Computed values

| Formula | Space group | System | Functional | Result |
|---|---|---|---|---|
| H1 P1 Sr2 | #14 | (011) slab | r2SCAN+rVV10 | surface energy γ 0.7 J m-2 |
| Ga2 Rh3 Zn1 | #123 | - | DFT (r2SCAN) | net spin moment 0.0 μ_B/atom |